{"compound": "SrHfP6", "space_group": "#8", "method": "DFT (PBE)", "ΔEf [eV atom⁻¹]": -0.43}
{"compound": "WReO6", "space_group": "P4/mmm", "system": "started as P4/mmm", "method": "DFT (PBEsol)", "a-axis length [Å]": 3.787, "cell length c [Å]": 7.577, "ρ_calc [g/cm3]": 7.122, "mean nearest-neighbour distance [Å]": 1.886, "shortest W nearest-neighbor distance [Å]": 1.893}